Calculations on Ge on Al's site in α-Al2O3 [R-3c] (charge -2, spin 1/2, about C3 symmetry, nucleus: O with 3 Al at 1.80 to 1.88 Å and 1 Ge at 2.05 Å, 2.05 Å from the atom with the most spin, mean of 3 alike) with r²SCAN on HSE06 geometries (remark: this charge is never the stable one; in a test radical the isotropic part was over 25% off the all-electron value) yield a ¹⁷O isotropic hyperfine coupling constant of 7.25 MHz and an electron–nuclear dipolar coupling constant T for ¹⁷O (A∥ = A_iso + 2T) of -3.48 MHz. With r²SCAN on HSE06 geometries, we obtain for the point defect Os_Si in alpha-quartz SiO2 (charge +1, spin 1/2, about C2 symmetry, nucleus: O with 1 Si at 1.67 Å and 1 Os at 1.83 Å, 1.83 Å from the atom with the most spin, mean of 2 alike) (remark: in a test radical the isotropic part was over 25% off the all-electron value) a ¹⁷O isotropic hyperfine coupling constant of -13.7 MHz and an electron–nuclear dipolar coupling constant T for ¹⁷O (A∥ = A_iso + 2T) of -17.9 MHz. Calculations on La on Hf's site next to a vacancy of O in monoclinic HfO2 [P21/c] (charge +2, spin 1/2, on the O site with 3 Hf at a mean 2.08 Å, about C1 symmetry, nucleus: O with 2 Hf at 1.98 to 2.17 Å and 1 La at 2.40 Å, 2.39 Å from the atom with the most spin) with r²SCAN on HSE06 geometries (remark: in a test radical the isotropic part was over 25% off the all-electron value) yield a ¹⁷O isotropic hyperfine coupling constant of -49.5 MHz and an electron–nuclear dipolar coupling constant T for ¹⁷O (A∥ = A_iso + 2T) of -40.9 MHz.